gas-phase protolysis Rh(acac)(cod) + HN(CH3)2 → Rh(N(CH3)2)(cod) + Hacac, Hacac: acetylacetone (enol), acac: acetylacetonate, cod: 1,5-cyclooctadiene
functional: collision-limit rate theory on ωB97M-V//ωB97X-D3(BJ)
remark: this method missed its lab check on rates; no saddle was found, and the real rate may be far lower
log10 of an upper bound on the reaction probability per collision (100 °C, high-pressure limit): -21.4
log10 of an upper bound on the reaction probability per collision (200 °C, high-pressure limit): -16.6
log10 of an upper bound on the reaction probability per collision (300 °C, high-pressure limit): -13.5
log10 of an upper bound on the reaction probability per collision (400 °C, high-pressure limit): -11.3

abstraction Al(C2H5)3(g) + Br(g) → Al(CH3CH)(C2H5)2(g) + HBr(g)
functional: collision-limit rate theory on ωB97M-V//ωB97X-D3(BJ)
remark: no saddle was found, and the real rate may be far lower; the pair may be trapped as a complex
log10 of an upper bound on the reaction probability per collision (100 °C, high-pressure limit): -2.1
log10 of an upper bound on the reaction probability per collision (200 °C, high-pressure limit): -1.3
log10 of an upper bound on the reaction probability per collision (300 °C, high-pressure limit): -0.8
log10 of an upper bound on the reaction probability per collision (400 °C, high-pressure limit): -0.5

gas-phase proton-transfer reaction HfH3I + H2 → HfH4 + HI
functional: collision-limit rate theory on ωB97M-V//ωB97X-D3(BJ)
remark: this method missed its lab check on rates; no saddle was found, and the real rate may be far lower
log10 of an upper bound on the reaction probability per collision (100 °C, high-pressure limit): -26.3
log10 of an upper bound on the reaction probability per collision (200 °C, high-pressure limit): -20.9
log10 of an upper bound on the reaction probability per collision (300 °C, high-pressure limit): -17.3
log10 of an upper bound on the reaction probability per collision (400 °C, high-pressure limit): -14.9

the gas-phase protolysis Ta(NH2)3F2 + NH3 → Ta(NH2)4F + HF
functional: collision-limit rate theory on ωB97M-V//ωB97X-D3(BJ)
remark: this method missed its lab check on rates; no saddle was found, and the real rate may be far lower
log10 of an upper bound on the reaction probability per collision (100 °C, high-pressure limit): -15.8
log10 of an upper bound on the reaction probability per collision (200 °C, high-pressure limit): -12.5
log10 of an upper bound on the reaction probability per collision (300 °C, high-pressure limit): -10.3
log10 of an upper bound on the reaction probability per collision (400 °C, high-pressure limit): -8.8